First-principles data

We ran r²SCAN on cubic Laves phase HfNi2 (face: (1 1 1)) and found that its surface energy of the most stable (111) termination is 2.29 J/m^2. When L21 Ni2TaAl (face: (1 1 1)) is calculated with r²SCAN, the surface energy of the most stable (111) termination is 1.96 J/m^2 and the Φ_(111) (most stable termination) is 4.22 eV.